{"compound": "HfZrNbN3", "space_group": "Imm2", "system": "(010) surface, 4.5 Å film", "method": "PET-MAD-S 1.6 (machine-learned potential)", "surface energy σ [J/m^2]": 1.37}